First-principles data

With DFT-r2SCAN, we obtain for the Cu1 In6 Sb2 (101̄0) surface [P6̄2m] (20.4 Å thin film) a surface energy σ of 0.3 J m⁻².
Calculations on In3Al2P5 [C2] with MACE-MPA-0+D3(BJ) (machine-learned potential) yield a Debye characteristic temperature from elastic data of 358.6 K.
With DFT-r2SCAN, we obtain for Na2CdSnBr6 [R3] a cell length a of 7.327 Å and a unit-cell parameter c of 19.87 Å.
With rev-vdW-DF2, we obtain for a neutral Ni-on-Ti antisite (NiTi) in Ni1 Si4 Ti1 [C2/m] (36 atoms per supercell, pure elements as reference) (remark: doubtful: it includes the strain energy of another functional's geometry) an energy of formation of 1.8 eV.
Calculations on CrSeBr [P3m1] with DFT (LDA) yield a Poisson's ratio (Voigt–Reuss–Hill average) of 0.260.
With r²SCAN+SOC, we obtain for the Mo3 W5 (101̄0) surface [R32] (8.2 Å thin film) a calculated E_g of 0.0 eV.
Calculations on Fe6 Ir1 Rh1 Ti8 [I4/mmm] with DFT-PBEsol yield a magnetic moment per atom of 0.1 μ_B/atom.
Calculations on Mg2 O7 Zn5 [Imm2] with RS-DDH yield a calculated maximum gap around the Fermi energy of 3.724 eV and a calculated HOMO-LUMO gap of 3.724 eV.
Calculations on Co4 Ga3 Zn1 [P4/mmm] with DFT-PBEsol yield a cell length a of 2.837 Å and a unit-cell parameter c of 11.33 Å.
Calculations on the Ca2 La1 O6 Ta1 (010) surface [C2/m] (5.9 Å thin film) with DFT-PBEsol yield a surface energy σ of 0.9 J m⁻².
With DFT-r2SCAN, we obtain for the Ir1 Nb1 Sr1 (100) surface [P4/nmm] (6.8 Å thin film) a work function Φ of 3.2 eV.
Calculations on a neutral vacancy on the U sublattice (VU) in Ba2 Ca1 O6 U1 [P2₁/c] (periodic cell with 40 atoms) with DFT-PBEsol yield a mean outward relaxation of the nearest neighbours around the defect of -0.132 Å and a largest host-atom relaxation distance of 0.895 Å.
Calculations on a neutral P-on-Ga antisite (PGa) (site 7 of 7) in As4 Ga7 P2 Sb1 [Cm] (42 atoms per supercell, pure elements as reference) with DFT (LDA) (remark: doubtful: it includes the strain energy of another functional's geometry) yield an energy of formation of 2.3 eV.
Calculations on a neutral In-on-Rh antisite (InRh) in Au1 In3 Rh2 Y3 [P31m] (periodic cell with 27 atoms) with rVV10 yield a N(E) within ~0.4 eV of E_F of 0.594 states/eV per atom.
Calculations on a neutral Se-on-W antisite (SeW) in Se4 Ta1 W1 [P6̄m2] (24 atoms per supercell, pure elements as reference) with r²SCAN+rVV10 yield an energy of formation of 4.4 eV.
With HISS, we obtain for Zr replacing Hf (ZrHf) (site 1 of 2) in C1 Hf2 In1 [R3m] (1 of 14 replaced) a N(E) within ~0.4 eV of E_F of 0.211 states/eV per atom.
With HSE06+D3(BJ), we obtain for a sheet of UNI [P4/nmm] (1 layer) an E_vac − E_VBM of 4.8 eV.
With DFT (LDA), we obtain for Cr2Ga [I4/mmm] a N(E) within ~0.4 eV of E_F of 0.792 states/eV per atom.
Calculations on orthorhombic HfMo₂O₈ with DFT-r2SCAN yield a direction-averaged hole mass m_h (harmonic mean) of 2.784 m_e.
Calculations on Hf3Ta3W2C8 [P2/m] with DFT-r2SCAN yield a crystal density of 14.12 g/cm³, a ⟨d_NN⟩ of 2.230 Å, a cell length a of 5.506 Å, a b-axis lattice constant of 3.183 Å, a unit-cell parameter c of 10.52 Å and a conventional unit-cell parameter β of 100.2 deg.
Calculations on Ta replacing Nb (TaNb) in B3 Nb1 [C2/c] (dopant: Ta, 25%) with DFT (LDA) yield a N(E) within ~0.4 eV of E_F of 0.240 states/eV per atom.
With DFT-HSE06, we obtain for Al5 La1 Y4 [P4/mmm] a calculated E_g of 0.0 eV.
With PBEsol+DMFT, we obtain for a neutral vacancy on the Br sublattice (VBr) (site 1 of 3) in Br4 Mo1 [C2/m] (periodic cell with 30 atoms) a maximum long-time d-shell magnetic moment in the paramagnetic phase of 2.447 Bohr magnetons and a highest instantaneous on-site magnetic moment of the d electrons of 2.775 Bohr magnetons.
Calculations on the (010) surface of Sn2Ge3S2Se3 [Cm] (4.0 Å film) with DFT-PBEsol yield an E_vac − E_VBM of 4.9 eV.
With r²SCAN+SOC, we obtain for a neutral Ta vacancy (14-fold site) in Ta3Ni2 [I4/mmm] (25-atom cell) a N(E) within ~0.4 eV of E_F of 0.765 states/eV per atom.
With DFT-HSE06, we obtain for a neutral vacancy on the O sublattice (VO) in Ge1 O6 Si1 Sn1 [P312] (27 atoms per supercell, pure elements as reference) (remark: doubtful: it includes the strain energy of another functional's geometry) an energy of formation of 4.9 eV.
Calculations on Br replacing Se (BrSe) (site 1 of 4) in 6R-TaSe₂ [R3m] (1 of 16 replaced) with HSE06+D3(BJ) (remark: doubtful: the cells may differ in a second way, such as a distortion that only some of them made, so their differences needn't come from the stated change) yield a N(E) within ~0.4 eV of E_F of 0.426 states/eV per atom.
With EAM (force field), we obtain for the (0001) surface of Co3PtNi3 [P63/m] (4.1 Å film) a surface energy σ of 2.1 J m⁻².
Calculations on a sheet of PuBr3-type NdBr₃ (layer count 2) with r²SCAN+D3(BJ) yield a direction-averaged hole mass m_h (harmonic mean) of 0.508 m_e and a maximum local spin moment of 3.043 Bohr magnetons.
With DFT-PBEsol, we obtain for Al2 As4 Mg1 Sn1 [I4̄2m] a Debye characteristic temperature from elastic data of 300.2 K.
With rVV10, we obtain for a sheet of Mg1 Mn2 O8 [P3̄m1] (layer count 3) an EA of 6.9 eV.
Calculations on the (11-20) surface of AuSnAs [P3m1] (9.8 Å film) with DFT-r2SCAN yield a N(E) within ~0.2 eV of E_F of 0.533 states/eV per atom.